## As-vacancy defect near the interface between Al₂O₃ and In₀.₅Ga₀.₅As(110), interface 1 (Al₂O₃ on the upper (110) face of In₀.₅Ga₀.₅As), 3.1 Å into In₀.₅Ga₀.₅As, bonded to 2 Ga + 2 In
HSE06 results
remark: one site in one model; a metastable level; this method missed its lab check; includes rebonding
ET,vert(+3→+2) − EV(In₀.₅Ga₀.₅As): 0.65 eV
reorganization energy in the final charge state, q = +3 → +2: 0.64 eV
ET,vert(+2→+3) − EV(In₀.₅Ga₀.₅As): -0.45 eV
reorganization energy in the final charge state, q = +2 → +3: 0.46 eV
ΔQ between the relaxed geometries of charge states +3 and +2: 8.6 amu^½ Å